Computed values

1. Ti$_4$CoNi$_3$Si$_4$ (#6): OFR2 density of states within about 0.4 eV of the Fermi energy 0.646 states/eV per atom
2. hR24-WB$_3$, P substitutional on B, 1 in 24: LAK density of states within about 0.4 eV of the Fermi energy 0.142 states/eV per atom
3. PdAuNiSn$_2$ (#156), Sb substitutional on Sn (next to 3 Ni and 3 Pd), 1 in 12: DFT-r2SCAN density of states within about 0.4 eV of the Fermi energy 0.363 states/eV per atom
4. Ta$_4$SbS$_7$ (#164), far pair: r²SCAN+D3(BJ) density of states within about 0.4 eV of the Fermi energy 0.615 states/eV per atom, pair interaction energy (negative = attractive) 0.160 eV
5. HfZr$_6$Ti$_5$Fe$_2$Se$_4$ (#8): DFT-r2SCAN density of states within about 0.4 eV of the Fermi energy 0.719 states/eV per atom, Hf$_3$Zr$_3$FeSe$_2$–Zr$_3$Ti$_3$FeSe$_2$ mixing energy (P31m endmembers as reference) 13.42 meV per atom
6. Sr$_3$ScTi$_2$O$_9$ (#164), F substitutional on O (next to 2 Ti), 1 in 18: DFT-HSE06 density of states within about 0.4 eV of the Fermi energy 0.225 states/eV per atom
7. NbW$_3$MoC$_5$ (#156), neutral C vacancy defect (site 2 of 5), 40-atom cell: DFT-HSE06 density of states within about 0.4 eV of the Fermi energy 0.201 states/eV per atom
8. SrLaGa$_2$ (#2), neutral Ga-on-La antisite defect, 32-atom cell: DFT-PBEsol density of states within about 0.4 eV of the Fermi energy 0.750 states/eV per atom